Relaxed structures from a DFT study of a Ge vacancy near the interface of SiO2 on Si0.5Ge0.5(001) strained to Si

They can include metastable forms and reference structures, such as a clean host or a free molecule. Learned potentials proposed many of the starting structures, and made any amorphous part.

A periodic cell (Ge43H6O69Si89, charge +1, net moment 1 μB), relaxed in HSE06:
207
Lattice="10.8886 0 0 0 10.8886 0 0.5626 0.159 30.5215" pbc="T T T"
O 2.876 8.117 0.167
O 8.383 2.632 0.286
Si 4.388 4.141 0.632
Si 1.703 7.046 0.611
Si 3.938 9.283 0.649
Si 1.314 1.188 0.715
Si 9.141 9.075 0.743
Si 7.279 1.514 0.778
Si 7.511 7.309 0.78
Si 9.455 3.744 0.861
Si 2.807 5.367 1.899
Ge 5.702 2.764 2.044
Si 8.312 5.452 2.015
Ge 0.133 8.193 1.969
Ge 5.628 8.182 1.959
Si 2.789 10.816 2.024
Si 8.274 10.78 2.123
Ge 0.119 2.589 2.19
Ge 4.215 6.717 3.333
Ge 4.209 1.34 3.357
Si 1.545 4.038 3.41
Ge 9.716 6.747 3.437
Si 7.014 4.107 3.476
Si 1.485 9.491 3.452
Si 6.886 9.505 3.495
Ge 9.626 1.213 3.564
Si 2.891 2.711 4.8
Si 2.875 8.119 4.759
Si 8.308 8.14 4.805
Si 8.317 2.708 4.854
Ge 0.173 5.345 4.857
Ge 5.556 5.366 4.851
Ge 0.138 10.749 4.944
Ge 5.524 10.846 4.87
Ge 1.555 1.32 6.229
Ge 6.964 1.331 6.248
Ge 1.572 6.754 6.228
Ge 6.979 6.759 6.227
Si 4.154 9.454 6.223
Si 4.196 4.01 6.262
Si 9.661 4.01 6.252
Si 9.61 9.422 6.291
Si 8.304 5.341 7.623
Ge 5.572 8.143 7.628
Si 2.836 10.782 7.636
Ge 0.157 2.684 7.657
Ge 5.582 2.68 7.681
Si 2.872 5.359 7.654
Ge 0.15 8.102 7.659
Si 8.28 10.799 7.653
Ge 4.187 1.243 9.049
Si 1.547 4.009 9.049
Ge 9.649 6.692 9.045
Ge 9.643 1.283 9.055
Si 6.983 4.026 9.052
Ge 4.204 6.75 9.069
Si 1.516 9.46 9.061
Si 6.949 9.462 9.052
Si 2.886 2.67 10.43
Si 8.294 8.099 10.403
Si 8.303 2.686 10.459
Ge 5.61 5.35 10.469
Ge 11.047 5.317 10.463
Si 2.854 8.14 10.477
Ge 5.531 10.727 10.494
Ge 11.021 10.777 10.481
Ge 1.583 1.276 11.842
Ge 6.948 1.268 11.822
Si 4.208 4.008 11.837
Si 9.6 9.405 11.816
Si 9.672 3.975 11.866
Ge 1.548 6.715 11.867
Ge 6.998 6.744 11.879
Si 4.176 9.395 11.971
Ge 11.072 2.647 13.245
Ge 10.957 8.061 13.228
Si 8.212 10.698 13.194
Ge 5.526 2.649 13.287
Si 2.922 5.342 13.265
Si 8.378 5.387 13.276
Si 2.873 10.82 13.336
Ge 5.572 8.012 13.384
Ge 9.643 1.146 14.469
Si 7.184 3.823 14.462
Si 1.558 4.028 14.612
Si 1.469 9.395 14.563
Si 6.895 9.463 14.713
Ge 4.182 1.33 14.831
Ge 9.642 6.739 14.798
Ge 4.321 6.489 14.875
Si 2.852 8.113 15.942
Si 10.951 10.669 15.924
Si 8.435 2.591 15.969
Si 3.067 3.031 16.12
Ge 11.167 5.37 16.09
Si 8.215 8.151 16.116
Ge 5.622 10.846 16.206
O 1.087 0.837 16.632
Si 4.32 4.873 16.878
Si 10.129 3.595 17.227
Si 7.315 1.158 17.426
Si 1.877 6.582 17.389
Si 3.986 9.546 17.367
Si 9.4 9.707 17.398
O 2.391 2.689 17.615
Si 0.897 2.028 17.716
O 5.556 4.402 17.839
O 3.189 5.658 17.786
O 8.408 10.919 17.935
Ge 7.011 7.269 17.961
H 3.033 10.496 17.999
O 6.814 2.16 18.618
H 9.613 3.965 18.556
O 1.187 7.168 18.733
O 10.064 8.928 18.668
Si 5.374 8.621 18.951
O 0.445 1.333 19.097
Si 6.339 3.651 19.072
O 7.615 4.566 19.494
Si 10.732 7.68 19.471
O 9.7 6.424 19.55
O 5.924 9.98 19.695
Si 8.107 6.11 19.752
O 4.817 7.629 20.128
O 5.369 3.478 20.334
Si 10.913 1.368 20.659
O 9.311 1.262 20.944
O 11.169 8.249 20.912
O 4.674 1.007 21.047
O 0.534 2.784 21.21
Si 5.613 10.596 21.163
O 7.817 6.457 21.309
O 0.684 10.918 21.303
Si 4.624 2.572 21.453
O 3.101 3.034 21.506
Si 4.61 7.854 21.724
O 7.012 0.158 21.802
O 1.576 5.137 21.904
Si 10.92 9.538 21.86
Si 8.583 0.303 22.046
O 4.873 9.431 22.023
O 9.312 9.747 21.954
Si 1.674 3.511 22.086
O 3.102 7.401 22.063
O 5.631 6.955 22.59
Si 2.353 6.203 22.845
Si 7.098 6.297 22.753
O 5.348 2.751 22.881
O 7.029 4.736 23.17
O 0.668 9.267 23.3
O 8.796 0.886 23.528
O 1.391 3.023 23.59
O 3.476 5.325 23.607
O 7.874 7.094 23.92
Si 6.227 3.568 23.957
O 1.379 6.832 23.955
H 1.865 3.401 24.335
Si 0.714 8.196 24.499
O 7.183 2.539 24.745
Si 8.088 1.212 24.936
O 10.137 7.825 25
O 5.285 4.255 25.079
Si 3.924 5.108 25.134
Si 8.67 7.292 25.313
O 7.184 10.828 25.419
O 1.537 8.838 25.705
O 2.721 4.232 25.791
O 4.121 6.531 25.852
O 9.282 1.51 25.981
O 8.749 5.861 26.081
O 7.988 8.423 26.248
O 5.461 8.823 26.204
Si 6.883 9.589 26.43
O 0.771 2.666 26.649
H 2.979 10.704 26.597
Si 4.585 7.651 26.924
Si 2.241 9.502 26.992
Si 10.158 2.232 27.119
Si 2.035 3.563 27.095
O 9.399 3.62 27.504
Si 8.998 5.194 27.535
O 3.286 8.377 27.562
O 3.145 2.641 27.813
O 5.316 4.172 27.922
O 6.885 10.209 27.928
O 5.457 6.851 28.041
O 1.616 4.756 28.085
O 1.115 9.921 28.083
O 10.341 1.138 28.312
O 5.378 1.474 28.301
O 10.2 6.031 28.258
O 7.629 5.338 28.372
Si 4.576 2.853 28.52
Si 6.046 5.456 28.614
Si 6.149 0.244 29.023
Si 0.603 5.505 29.085
Si 11.014 10.746 29.058
O 9.915 9.724 29.692
O 1.444 6.675 29.813
H 7.771 7.228 29.876
O 5.104 10.216 29.86
O 7.251 0.903 29.995
O 4.392 3.175 30.098
O 10.939 4.44 30.157
O 5.763 5.385 30.218
H 2.518 2.222 30.263
O 0.915 0.347 30.377

A periodic cell (Ge43H6O69Si89), relaxed in HSE06:
207
Lattice="10.8886 0 0 0 10.8886 0 0.5626 0.159 30.5215" pbc="T T T"
O 2.861 8.153 0.161
O 8.366 2.665 0.286
Si 4.398 4.156 0.644
Si 1.694 7.076 0.614
Si 3.927 9.316 0.65
Si 1.31 1.233 0.724
Si 7.272 1.54 0.791
Si 7.504 7.347 0.788
Si 9.143 9.107 0.758
Si 9.434 3.777 0.871
Si 2.804 5.396 1.894
Si 8.298 5.489 2.027
Ge 0.132 8.222 1.985
Ge 5.616 8.223 1.963
Si 2.784 10.856 2.029
Ge 5.701 2.791 2.068
Si 8.272 10.813 2.135
Ge 0.097 2.622 2.198
Ge 4.2 6.761 3.335
Ge 4.196 1.378 3.376
Si 1.529 4.078 3.411
Si 7.002 4.15 3.498
Ge 9.7 6.786 3.451
Si 1.476 9.536 3.462
Si 6.872 9.547 3.503
Ge 9.609 1.255 3.583
Si 2.874 2.76 4.809
Si 2.864 8.164 4.771
Si 8.291 8.184 4.814
Si 8.305 2.754 4.875
Ge 0.161 5.386 4.867
Ge 5.539 5.422 4.861
Ge 5.515 10.889 4.885
Ge 0.13 10.796 4.958
Ge 1.539 1.376 6.245
Ge 1.553 6.803 6.239
Ge 6.962 6.812 6.244
Si 4.142 9.502 6.239
Ge 6.946 1.382 6.269
Si 4.169 4.075 6.269
Si 9.649 4.057 6.272
Si 9.591 9.472 6.298
Si 8.287 5.392 7.638
Si 2.829 10.846 7.646
Ge 0.144 2.735 7.681
Ge 5.565 2.758 7.679
Si 2.842 5.412 7.676
Ge 5.56 8.199 7.652
Ge 11.017 8.153 7.665
Si 8.268 10.849 7.668
Ge 4.174 1.336 9.048
Ge 9.618 1.34 9.078
Si 1.518 4.067 9.089
Si 6.964 4.084 9.076
Ge 9.631 6.745 9.058
Ge 4.179 6.806 9.085
Si 1.492 9.525 9.056
Si 6.934 9.524 9.077
Si 8.279 8.143 10.422
Si 2.876 2.735 10.464
Si 8.275 2.73 10.481
Ge 5.58 5.408 10.486
Ge 10.997 5.363 10.5
Si 2.829 8.222 10.469
Ge 11.005 10.833 10.49
Ge 5.54 10.854 10.481
Si 9.574 9.471 11.829
Ge 1.547 1.345 11.867
Ge 6.913 1.362 11.897
Si 9.589 4.047 11.915
Si 4.2 4.064 11.884
Ge 1.528 6.78 11.852
Ge 6.951 6.822 11.901
Si 4.145 9.557 11.904
Ge 10.95 8.123 13.221
Si 8.209 10.761 13.22
Ge 11.025 2.702 13.255
Si 8.22 5.366 13.322
Si 2.944 5.477 13.256
Ge 5.508 8.196 13.278
Ge 5.556 2.757 13.359
Si 2.869 10.911 13.363
Ge 9.641 1.178 14.531
Si 1.567 4.11 14.542
Si 1.488 9.42 14.575
Ge 9.525 6.808 14.694
Si 6.862 9.516 14.713
Si 6.941 4.068 14.823
Ge 4.459 6.612 14.779
Ge 4.174 1.435 14.875
Si 2.958 8.131 15.898
Si 10.959 10.653 15.907
Si 8.363 2.571 15.954
Ge 11 5.322 15.957
Si 3.041 3.187 16.131
Si 8.09 8.087 16.124
Ge 5.601 10.901 16.245
O 4.026 4.437 16.481
Si 5.61 5 16.577
O 1.059 0.801 16.709
Si 1.464 6.84 17.073
Si 10.056 3.568 17.209
Si 9.384 9.609 17.325
Si 3.987 9.557 17.41
Si 7.372 1.109 17.495
O 2.332 2.79 17.573
Si 0.873 2.061 17.705
O 6.004 3.939 17.821
Ge 6.775 6.879 17.786
O 8.445 10.826 17.882
H 3.024 10.451 18.105
H 9.636 4.045 18.535
O 1.086 7.183 18.597
O 10.005 8.901 18.667
O 7.085 1.885 18.909
Si 5.353 8.445 18.899
O 0.475 1.42 19.13
Si 6.581 3.403 19.206
Si 10.655 7.65 19.448
O 9.633 6.404 19.533
O 7.764 4.397 19.729
Si 8.052 6.005 19.739
O 6.023 9.735 19.692
O 4.698 7.505 20.08
O 5.465 3.337 20.366
Si 10.935 1.297 20.674
O 11.186 8.158 20.878
O 4.755 0.866 21.004
O 9.337 1.149 20.954
Si 5.666 10.431 21.118
O 0.726 10.815 21.236
O 7.754 6.483 21.277
Si 4.676 2.426 21.438
O 0.541 2.651 21.369
O 3.144 2.89 21.456
Si 4.539 7.747 21.676
Si 10.979 9.45 21.835
O 7.05 10.864 21.808
O 1.607 4.989 21.948
O 4.849 9.314 21.977
O 9.378 9.65 22
Si 8.614 0.188 22.052
Si 1.756 3.366 22.136
O 3.033 7.315 22.058
O 5.546 6.839 22.545
Si 7.035 6.238 22.706
O 5.341 2.623 22.902
Si 2.336 6.104 22.865
O 6.999 4.664 23.094
O 0.774 9.175 23.259
O 8.804 0.811 23.523
O 3.491 5.277 23.631
O 1.602 2.873 23.657
Si 6.228 3.502 23.924
O 7.749 7.031 23.921
O 1.341 6.719 23.97
H 2.045 3.321 24.382
Si 0.685 8.109 24.462
O 7.225 2.517 24.719
O 10.054 7.802 24.832
Si 8.117 1.187 24.926
O 5.314 4.206 25.063
Si 3.969 5.082 25.148
Si 8.618 7.265 25.26
O 7.202 10.826 25.443
O 1.426 8.71 25.741
O 2.766 4.234 25.839
O 4.187 6.516 25.837
O 9.322 1.508 25.954
O 8.754 5.852 26.055
O 7.984 8.404 26.227
O 5.464 8.836 26.225
Si 6.896 9.583 26.444
H 2.907 10.626 26.465
O 0.786 2.687 26.665
Si 4.595 7.647 26.921
Si 2.191 9.444 26.955
Si 10.17 2.238 27.108
Si 2.054 3.57 27.129
O 9.393 3.619 27.484
Si 9.003 5.197 27.514
O 3.268 8.35 27.526
O 3.152 2.635 27.847
O 5.319 4.183 27.923
O 6.906 10.201 27.945
O 1.633 4.761 28.119
O 5.457 6.86 28.054
O 1.115 9.921 28.071
O 10.213 6.033 28.221
O 10.345 1.143 28.299
O 5.404 1.482 28.285
O 7.636 5.352 28.355
Si 4.596 2.855 28.531
Si 6.055 5.464 28.619
Si 6.16 0.252 29.027
Si 0.599 5.526 29.089
Si 11.029 10.76 29.055
O 9.93 9.753 29.705
O 1.427 6.708 29.812
H 7.771 7.264 29.882
O 5.095 10.236 29.851
O 7.248 0.919 30.007
O 4.431 3.172 30.109
O 10.909 4.477 30.159
O 5.78 5.391 30.22
O 0.955 0.383 30.345
H 2.51 2.301 30.299

A periodic cell (Ge43H6O69Si89), relaxed in HSE06:
207
Lattice="10.8886 0 0 0 10.8886 0 0.5626 0.159 30.5215" pbc="T T T"
O 2.862 8.14 0.16
O 8.368 2.651 0.289
Si 4.396 4.152 0.633
Si 1.693 7.066 0.612
Si 3.93 9.303 0.644
Si 1.304 1.222 0.722
Si 7.272 1.526 0.786
Si 7.5 7.334 0.789
Si 9.139 9.096 0.756
Si 9.432 3.765 0.876
Si 2.803 5.385 1.892
Si 8.292 5.476 2.029
Ge 0.128 8.21 1.981
Ge 5.613 8.209 1.967
Si 2.781 10.841 2.021
Ge 5.698 2.781 2.058
Si 8.268 10.801 2.136
Ge 0.098 2.609 2.204
Ge 4.196 6.745 3.339
Ge 4.193 1.364 3.366
Si 1.532 4.066 3.413
Ge 9.697 6.774 3.448
Si 6.996 4.134 3.497
Si 1.474 9.523 3.459
Si 6.87 9.534 3.505
Ge 9.607 1.24 3.587
Si 2.877 2.741 4.807
Si 2.857 8.148 4.772
Si 8.289 8.17 4.816
Si 8.3 2.74 4.878
Ge 0.155 5.374 4.865
Ge 5.533 5.4 4.865
Ge 5.509 10.877 4.882
Ge 0.128 10.778 4.96
Ge 1.537 1.363 6.244
Ge 1.543 6.789 6.242
Ge 6.958 6.795 6.242
Si 4.136 9.488 6.236
Ge 6.941 1.365 6.27
Si 4.173 4.044 6.277
Si 9.645 4.047 6.273
Si 9.589 9.454 6.303
Si 8.284 5.382 7.642
Ge 5.552 8.181 7.646
Si 2.823 10.83 7.646
Ge 5.575 2.734 7.702
Ge 11.029 2.722 7.68
Si 2.826 5.378 7.665
Ge 11.009 8.135 7.68
Si 8.262 10.832 7.669
Ge 4.169 1.308 9.06
Ge 9.613 1.328 9.075
Si 1.505 4.053 9.099
Si 6.982 4.071 9.094
Ge 9.618 6.729 9.077
Ge 4.168 6.77 9.056
Si 1.485 9.518 9.062
Si 6.93 9.499 9.074
Si 8.262 8.13 10.442
Si 2.81 8.166 10.439
Si 2.869 2.714 10.467
Si 8.318 2.735 10.51
Ge 10.978 5.341 10.521
Ge 5.57 5.396 10.472
Ge 5.532 10.811 10.494
Ge 10.991 10.831 10.496
Si 9.565 9.468 11.835
Ge 6.935 1.331 11.871
Ge 1.529 1.351 11.876
Si 4.181 4.067 11.873
Ge 1.502 6.77 11.859
Ge 6.936 6.78 11.906
Si 4.166 9.434 11.878
Si 9.634 4.021 12.001
Ge 10.914 8.113 13.23
Si 8.228 10.779 13.244
Ge 5.588 2.79 13.332
Si 8.184 5.337 13.345
Si 2.927 5.472 13.258
Ge 5.505 8.113 13.345
Si 2.794 10.766 13.263
Ge 11.127 2.723 13.392
Ge 4.385 1.106 14.541
Ge 9.654 1.2 14.578
Si 1.454 9.388 14.608
Si 1.693 4.167 14.714
Ge 9.47 6.797 14.679
Si 6.853 9.525 14.704
Si 6.906 4.054 14.893
Ge 4.357 6.584 14.856
Si 2.83 8.082 15.945
Si 8.408 2.61 16.011
Ge 10.976 5.444 15.968
Si 11.013 10.714 15.954
Si 8.097 8.114 16.16
Ge 5.561 10.899 16.336
O 1.191 0.874 16.646
Si 5.468 4.914 16.608
Si 3.126 4.068 16.765
Si 10.17 3.603 17.203
Si 1.642 6.599 17.299
Si 3.925 9.498 17.412
Si 9.424 9.644 17.366
Si 7.392 1.143 17.513
Si 1.042 2.111 17.689
O 2.526 2.814 17.687
O 2.672 5.385 17.66
Ge 6.744 6.847 17.765
O 5.842 3.913 17.917
O 8.43 10.835 17.887
H 3.013 10.417 18.143
H 9.763 4.023 18.556
O 1.092 7.202 18.699
O 10.001 8.94 18.718
O 7.056 1.882 18.929
Si 5.337 8.424 18.892
O 0.549 1.408 19.072
Si 6.556 3.397 19.252
O 9.604 6.435 19.526
Si 10.654 7.667 19.477
O 7.776 4.388 19.669
Si 8.04 6.002 19.718
O 5.987 9.746 19.655
O 4.721 7.492 20.096
O 5.521 3.333 20.479
Si 10.978 1.302 20.614
O 9.374 1.167 20.896
O 11.133 8.163 20.935
O 4.739 0.863 21.026
Si 5.672 10.437 21.094
O 0.744 10.822 21.212
O 0.571 2.666 21.301
O 7.72 6.442 21.262
Si 4.681 2.412 21.5
O 3.161 2.905 21.501
Si 4.557 7.748 21.687
O 7.071 10.899 21.731
O 1.609 5.014 21.915
Si 10.979 9.482 21.855
Si 8.623 0.251 22.015
O 4.897 9.311 21.979
O 9.388 9.717 22.048
Si 1.747 3.392 22.114
O 3.042 7.343 22.066
O 5.543 6.828 22.57
Si 7.027 6.211 22.706
Si 2.326 6.125 22.844
O 5.328 2.577 22.978
O 6.981 4.64 23.107
O 0.785 9.223 23.28
O 8.754 0.925 23.473
O 1.525 2.918 23.636
O 3.465 5.287 23.627
O 1.322 6.738 23.942
O 7.768 7.005 23.904
Si 6.212 3.499 23.966
H 1.975 3.352 24.364
Si 0.685 8.128 24.457
O 7.202 2.539 24.802
O 10.053 7.826 24.829
Si 8.109 1.207 24.917
O 5.292 4.236 25.08
Si 3.94 5.1 25.144
Si 8.625 7.259 25.247
O 7.222 10.813 25.411
O 2.743 4.245 25.835
O 4.152 6.535 25.836
O 1.433 8.692 25.751
O 9.332 1.493 25.936
O 8.773 5.85 26.047
O 7.973 8.389 26.214
O 5.46 8.841 26.213
Si 6.898 9.581 26.421
H 2.891 10.634 26.461
O 0.786 2.674 26.664
Si 4.59 7.656 26.916
Si 2.188 9.446 26.957
Si 10.167 2.227 27.098
Si 2.05 3.562 27.124
O 9.39 3.609 27.474
Si 9.005 5.189 27.505
O 3.277 8.37 27.54
O 3.157 2.627 27.831
O 5.322 4.175 27.919
O 6.909 10.206 27.922
O 5.456 6.856 28.038
O 1.632 4.741 28.131
O 1.109 9.917 28.074
O 10.213 6.018 28.225
O 10.332 1.134 28.294
O 5.401 1.474 28.29
O 7.636 5.349 28.342
Si 4.595 2.85 28.523
Si 6.054 5.461 28.606
Si 6.166 0.241 29.017
Si 0.598 5.512 29.093
Si 11.018 10.754 29.052
O 9.922 9.744 29.704
O 1.427 6.697 29.812
O 5.11 10.216 29.846
H 7.766 7.251 29.883
O 7.254 0.904 30.001
O 4.421 3.17 30.101
O 10.91 4.47 30.17
O 5.778 5.388 30.209
O 0.939 0.38 30.346
H 2.506 2.288 30.296

A periodic cell (Ge43H6O69Si89, charge -1, net moment 1 μB), relaxed in HSE06:
207
Lattice="10.8886 0 0 0 10.8886 0 0.5626 0.159 30.5215" pbc="T T T"
O 2.862 8.142 0.15
O 8.367 2.652 0.28
Si 4.398 4.154 0.631
Si 1.693 7.068 0.609
Si 3.93 9.304 0.641
Si 1.306 1.225 0.718
Si 7.271 1.528 0.784
Si 7.502 7.338 0.786
Si 9.141 9.1 0.754
Si 9.43 3.767 0.873
Si 2.803 5.386 1.888
Si 8.292 5.478 2.026
Ge 0.13 8.212 1.98
Ge 5.613 8.21 1.964
Si 2.781 10.843 2.017
Ge 5.698 2.782 2.056
Si 8.268 10.803 2.134
Ge 0.095 2.61 2.199
Ge 4.196 6.747 3.338
Ge 4.193 1.365 3.365
Si 1.531 4.067 3.41
Ge 9.697 6.776 3.447
Si 6.997 4.136 3.495
Si 1.475 9.525 3.459
Si 6.87 9.536 3.503
Ge 9.607 1.242 3.586
Si 2.877 2.743 4.805
Si 2.858 8.151 4.772
Si 8.29 8.171 4.815
Si 8.299 2.741 4.877
Ge 0.157 5.376 4.864
Ge 5.534 5.402 4.866
Ge 5.511 10.88 4.883
Ge 0.129 10.781 4.96
Ge 1.54 1.365 6.245
Ge 1.545 6.792 6.243
Ge 6.959 6.797 6.244
Si 4.137 9.491 6.237
Ge 6.942 1.368 6.273
Si 4.174 4.044 6.277
Si 9.646 4.047 6.272
Si 9.591 9.455 6.304
Si 8.284 5.381 7.642
Ge 5.553 8.184 7.648
Si 2.827 10.834 7.65
Ge 0.141 2.723 7.681
Ge 5.573 2.735 7.707
Si 2.83 5.381 7.665
Ge 11.012 8.139 7.683
Si 8.264 10.833 7.67
Ge 4.17 1.309 9.071
Ge 9.614 1.329 9.074
Si 1.508 4.055 9.099
Si 6.982 4.071 9.098
Ge 9.619 6.729 9.076
Ge 4.168 6.773 9.057
Si 1.489 9.521 9.067
Si 6.928 9.504 9.077
Si 8.263 8.131 10.438
Si 2.821 8.175 10.445
Si 2.867 2.72 10.474
Si 8.314 2.725 10.511
Ge 10.981 5.342 10.522
Ge 5.567 5.397 10.474
Ge 5.537 10.812 10.504
Ge 10.995 10.838 10.498
Si 9.566 9.469 11.832
Ge 1.541 1.341 11.886
Ge 6.925 1.346 11.886
Si 4.195 4.061 11.882
Ge 1.505 6.776 11.857
Ge 6.936 6.784 11.905
Si 4.154 9.453 11.896
Si 9.633 4.018 11.996
Si 2.925 5.469 13.249
Ge 10.918 8.119 13.23
Si 8.22 10.771 13.236
Ge 5.551 2.738 13.338
Si 8.181 5.332 13.336
Ge 5.512 8.127 13.341
Si 2.843 10.811 13.289
Ge 11.131 2.725 13.385
Ge 9.648 1.2 14.563
Si 1.466 9.413 14.584
Ge 4.132 1.355 14.724
Si 1.676 4.184 14.715
Ge 9.464 6.798 14.667
Si 6.847 9.536 14.72
Ge 4.347 6.597 14.843
Si 6.885 4.038 14.854
Si 2.825 8.101 15.941
Si 11.004 10.709 15.94
Si 8.385 2.603 15.99
Ge 10.964 5.455 15.952
Si 8.095 8.113 16.132
Ge 5.543 10.929 16.241
Si 5.446 4.905 16.567
O 1.166 0.863 16.663
Si 3.105 4.061 16.728
Si 10.148 3.607 17.17
Si 1.639 6.602 17.279
Si 9.408 9.641 17.343
Si 3.953 9.529 17.379
Si 7.351 1.122 17.477
O 2.668 5.387 17.637
Si 1.019 2.124 17.672
O 2.499 2.828 17.684
Ge 6.736 6.843 17.73
O 5.819 3.928 17.902
O 8.412 10.831 17.869
H 3.03 10.422 18.133
H 9.744 4.022 18.528
O 1.087 7.198 18.687
O 9.989 8.942 18.704
O 7.035 1.879 18.899
Si 5.341 8.429 18.859
O 0.529 1.441 19.072
Si 6.542 3.393 19.22
Si 10.643 7.663 19.449
O 9.595 6.43 19.511
O 7.758 4.384 19.657
Si 8.026 6 19.684
O 6 9.735 19.657
O 4.714 7.499 20.071
O 5.511 3.326 20.459
Si 10.958 1.308 20.603
O 9.354 1.171 20.892
O 11.116 8.156 20.917
O 4.727 0.854 21.016
Si 5.665 10.43 21.081
O 7.717 6.437 21.242
O 0.722 10.82 21.192
O 0.551 2.653 21.328
Si 4.674 2.406 21.477
O 3.151 2.897 21.493
Si 4.552 7.746 21.658
O 7.052 10.902 21.743
Si 10.961 9.477 21.827
O 1.6 5.004 21.913
Si 8.608 0.248 22.005
O 3.038 7.336 22.046
O 4.885 9.307 21.971
O 9.37 9.712 22.033
Si 1.741 3.382 22.113
O 5.535 6.825 22.549
Si 7.021 6.21 22.678
Si 2.322 6.123 22.827
O 5.32 2.576 22.959
O 6.974 4.641 23.095
O 0.768 9.223 23.257
O 8.755 0.914 23.469
O 1.538 2.917 23.642
O 3.459 5.288 23.618
Si 6.204 3.497 23.945
O 1.319 6.741 23.927
O 7.759 7.002 23.888
H 1.993 3.361 24.36
Si 0.676 8.13 24.433
O 7.196 2.538 24.784
O 10.047 7.824 24.815
Si 8.105 1.209 24.904
O 5.286 4.229 25.065
Si 3.94 5.101 25.131
Si 8.616 7.259 25.226
O 7.217 10.819 25.409
O 1.424 8.7 25.728
O 2.742 4.254 25.833
O 4.159 6.535 25.823
O 9.326 1.501 25.927
O 8.769 5.853 26.035
O 7.965 8.389 26.197
O 5.454 8.847 26.211
Si 6.894 9.583 26.415
H 2.887 10.632 26.45
O 0.784 2.679 26.66
Si 4.585 7.656 26.907
Si 2.179 9.445 26.939
Si 10.164 2.232 27.089
Si 2.049 3.567 27.119
O 9.386 3.614 27.464
Si 9.004 5.195 27.493
O 3.264 8.365 27.522
O 3.159 2.631 27.822
O 5.325 4.175 27.91
O 6.91 10.205 27.917
O 5.449 6.857 28.032
O 1.631 4.743 28.128
O 1.098 9.918 28.054
O 10.215 6.022 28.211
O 10.328 1.136 28.282
O 5.4 1.474 28.282
O 7.634 5.358 28.33
Si 4.597 2.852 28.517
Si 6.053 5.464 28.599
Si 6.165 0.241 29.013
Si 11.018 10.758 29.042
Si 0.595 5.516 29.088
O 9.924 9.75 29.699
O 1.424 6.7 29.806
O 5.108 10.217 29.838
H 7.769 7.257 29.879
O 7.253 0.908 29.993
O 4.425 3.174 30.092
O 10.9 4.473 30.159
O 5.778 5.389 30.201
O 0.952 0.387 30.323
H 2.511 2.295 30.298
